DFT results

Task: estimate the r2SCAN+U result for Fe$_{2}$SiO$_{4}$ olivine.
Answer: Neel temperature 37 K, mean field temperature 59 K, Curie Weiss temperature -62 K, magnon bandwidth 11 meV, fastest magnon speed 2.1 km/s and slowest magnon speed 1.4 km/s
In the lab, it shows a Néel temperature of 65 K (fayalite, single crystal, approximate value, synthetic crystal) and a Curie-Weiss temperature of -37 K (fayalite).